DFT results

compound	space group	method	worst-axis ρ_0λ [×10⁻¹⁶ Ω m²]
Mo5W	#65	r2SCAN	7.51
Au8Ga	I4/mmm	r2SCAN	11.3
orthorhombic zirconium ruthenium phosphide	-	r2SCAN	22.5
1T-niobium disulphide	-	r2SCAN+rVV10	51.1
RuLa5Te2	#55	r2SCAN+rVV10	56.1
Sn2Ta5Ti	#115	r2SCAN	16.5
CaY3Pt4	Pm	r2SCAN	25.3
GaAu3Ba	#129	r2SCAN	39.0
OsLa3	#62	r2SCAN	40.0
Ca4Al5	P63/mmc	r2SCAN	27.7
V6P2N	C2/m	r2SCAN	17.0
CrMo2	#63	r2SCAN	20.3
Ir3MgLa2Sb4	#115	r2SCAN	39.1
Sn3Ca2	#127	r2SCAN	25.1
Sr2MgAg2	C2/c	r2SCAN	23.8
CuZr8	#139	r2SCAN	16.6